First-principles data

Within r2SCAN meta-GGA, NiAs-type RhBi is found to have a mass density of 12.32 g cm⁻³, an energy above the convex hull of competing phases of -27 meV atom⁻¹, a crystal binding energy relative to isolated atoms of 4.05 eV per atom and a DOS(EF) of 0.59 per eV per atom. In experiments on it, the density is 12.5 g/cm³ (X-ray).

Within r2SCAN+rVV10, calcium bismuth chloride (Ca2BiCl) [R-3m, rhombohedral] is found to have a mass density of 4.46 g cm⁻³, an energy above the convex hull of competing phases of 156 meV atom⁻¹ and a crystal binding energy relative to isolated atoms of 3.68 eV per atom.

Within r2SCAN meta-GGA, Ag2MgI4 [I-42m] is found to have a mass density of 4.65 g cm⁻³, an energy above the convex hull of competing phases of 20 meV atom⁻¹ and a crystal binding energy relative to isolated atoms of 2.47 eV per atom.

BaAg2Ge2 [I4/mmm] was studied in r2SCAN meta-GGA, where its mass density equals 7.20 g cm⁻³, its energy above the convex hull of competing phases equals 17 meV atom⁻¹, its crystal binding energy relative to isolated atoms equals 3.47 eV per atom and its DOS(EF) equals 0.35 per eV per atom.

Within DFT (PBEsol), lanthanum rhodium silicide (LaRh5Si2) [Immm, orthorhombic] is found to have a mass density of 9.36 g cm⁻³ and a DOS(EF) of 0.54 per eV per atom.

Within r2SCAN meta-GGA, Zn2PN3 [Cmc21] is found to have a mass density of 5.40 g cm⁻³, an energy above the convex hull of competing phases of -202 meV atom⁻¹ and a crystal binding energy relative to isolated atoms of 4.00 eV per atom.

Within r2SCAN meta-GGA, chalcopyrite CuAlSe2 is found to have a mass density of 4.77 g cm⁻³, an energy above the convex hull of competing phases of -37 meV atom⁻¹ and a crystal binding energy relative to isolated atoms of 3.89 eV per atom. In the lab, CuAlSe2 (I-42d) shows a density of 4.7 g/cm³ (chalcopyrite).

vacancy-ordered double perovskite Cs2SnCl6 [Fm-3m] was studied in r2SCAN+rVV10, where its mass density equals 3.65 g cm⁻³, its energy above the convex hull of competing phases equals -95 meV atom⁻¹ and its crystal binding energy relative to isolated atoms equals 3.32 eV per atom.

Within r2SCAN+rVV10, vacancy-ordered double perovskite Cs2TiBr6 is found to have a mass density of 4.40 g cm⁻³ and a crystal binding energy relative to isolated atoms of 3.47 eV per atom.

Within r2SCAN meta-GGA, BaCu2Ge2 [I4/mmm] is found to have a mass density of 6.78 g cm⁻³, an energy above the convex hull of competing phases of 37 meV atom⁻¹, a crystal binding energy relative to isolated atoms of 3.86 eV per atom and a DOS(EF) of 0.37 per eV per atom.

vacancy-ordered double perovskite Cs2ZrCl6 was studied in r2SCAN+rVV10, where its mass density equals 3.45 g cm⁻³, its energy above the convex hull of competing phases equals -161 meV atom⁻¹ and its crystal binding energy relative to isolated atoms equals 4.11 eV per atom. Measurements on it find a density of 3.33 g/cm³ (cubic).